First-principles data

We ran MACE-MPA-0 (machine-learned potential) on CdBeSeTe (P3m1, No. 156) and found that its ΔEf is -0.43 eV atom⁻¹.
We ran PBEsol on Mg₂Zn₂SSe₃ (P3m1, No. 156) (-0.5% biaxial strain in the (0001) plane) and found that its strain along the (0001) plane normal is 0.390 %.
When Ag₃Bi (Pm3̄m, No. 221) is calculated with BLYP, the density of states within about 0.2 eV of the Fermi energy is 0.332 states/eV per atom and the average electron speed at the Fermi level is 10.12 10⁵ m/s.
When Hf₂VN₃ (P2₁/m, No. 11) is calculated with TPSS (remark: doubtful: it includes the strain energy of another functional's geometry), the ΔEf is -1.56 eV atom⁻¹.